Computed values

| Formula | Case | Functional | Remark | ΔH(298 K) relative to separated reactants [kJ/mol] |
|---|---|---|---|---|
| intermediate minimum on the potential energy surface for the gas-phase ligand exchange ScBr₃ + TiCl₄ → ScBr₂Cl + TiBrCl₃ | in the singlet state, with the new bonds and those yet to be cleaved | r²SCAN-D4//ωB97X-D3(BJ) | not checked against measurements | -72.5 |
| initial complex of YCl₃ with AlH(CH₃)₂ on the gas-phase ligand-exchange pathway to YHCl₂ + Al(CH₃)₂Cl | multiplicity = 1 | PW6B95-D3(BJ)//ωB97X-D3(BJ) | not checked against measurements | -138.2 |
| product complex of the gas-phase silylation W((CH3)3CN)2(N(CH3)2)2 + SiH4 → W((CH3)3CN)2(N(CH3)2)(SiH3) + HN(CH3)2 | multiplicity = 1 | ωB97M-V//ωB97X-D3(BJ) | not checked against measurements | 4.5 |
| product complex (PC) for Co(CH₂CHCH₂)(CO)₃ + H₂O₂ → Co(OOH)(CO)₃ + CH₃CHCH₂ (protolysis, gas phase) | multiplicity = 1 | r²SCAN-D4//ωB97X-D3(BJ) | not checked against measurements | -6.3 |
| reactant complex of the gas-phase protolysis TaH3Cp2 + HI → TaH2Cp2I + H2 | multiplicity = 1 | PW6B95-D3(BJ)//ωB97X-D3(BJ) | not checked against measurements | -30.3 |
| product complex of the gas-phase protolysis Co(Me-amd)2 + HCOOH → Co(Me-amd)(HCOO) + HMe-amd | quartet; HMe-amd: N,N'-dimethylacetamidine, Me-amd: N,N'-dimethylacetamidinate | PW6B95-D3(BJ)//ωB97X-D3(BJ) | not checked against measurements | -125.7 |
| initial complex formed between ScBrF₂ and HF in the gas phase before protolytic cleavage to ScF₃ and HBr | multiplicity = 1 | ωB97M-V//ωB97X-D3(BJ) | not checked against measurements | -79.3 |
| product complex of the gas-phase abstraction Cu(P(CH3)3)(acac) + O → Cu(CH3C(O)CHC(CH2)O)(P(CH3)3) + OH | triplet; acac: acetylacetonate | r²SCAN-D4//ωB97X-D3(BJ) | not checked against measurements | -268.1 |
| CoH(PF₃)₄···Cl pre-reaction complex for gas-phase abstraction leading to Co(PF₃)₄ + HCl | calculated as a doublet | ωB97M-V//ωB97X-D3(BJ) | not checked against measurements | -164.6 |
| product adduct in the gas-phase ligand-exchange reaction of HfH(CH₃O)₃ with AlH₃ to give HfH₂(CH₃O)₂ and AlH₂(CH₃O) | multiplicity = 1 | r²SCAN-D4//ωB97X-D3(BJ) | not checked against measurements | -151.8 |
| reactant complex of the gas-phase ligand exchange Ru(CH2CHCH2)2(cod) + Al(CH3)3 → Ru(CH2CHCH2)(CH3)(cod) + Al(CH2CHCH2)(CH3)2 | singlet; cod: 1,5-cyclooctadiene | r²SCAN-D4//ωB97X-D3(BJ) | not checked against measurements | -34.1 |
| intermediate of the gas-phase ligand exchange Sc(Me-amd)Cp2 + AlCl3 → Sc(Me-amd)CpCl + AlCpCl2 | singlet, with both the old and the new bonds; Me-amd: N,N'-dimethylacetamidinate | PBE0-D3(BJ)//ωB97X-D3(BJ) | not checked against measurements | -96.7 |
| reactant complex of the gas-phase ligand exchange NbH3Cp2 + Zn(C2H5)2 → NbH2(C2H5)Cp2 + ZnH(C2H5) | multiplicity = 1 | PBE0-D3(BJ)//ωB97X-D3(BJ) | not checked against measurements | -47.5 |
| product complex of the gas-phase abstraction Cu(iPr-amd) + O → Cu(CH3CH(CH3)NC(CH3)NC(CH3)CH3) + OH | triplet; iPr-amd: N,N'-diisopropylacetamidinate | PBE0-D3(BJ)//ωB97X-D3(BJ) | not checked against measurements | -368.1 |
| product complex (PC) for Ni(CH₂CHCH₂)₂ + PH₃ → Ni(CH₂CHCH₂)(PH₂) + CH₃CHCH₂ (protolysis, gas phase) | multiplicity = 1 | ωB97M-V//ωB97X-D3(BJ) | not checked against measurements | -46.8 |
| the product complex of the gas-phase protolysis WH3(O)Cl + H2 → WH4(O) + HCl | singlet | PW6B95-D3(BJ)//ωB97X-D3(BJ) | not checked against measurements | 120.5 |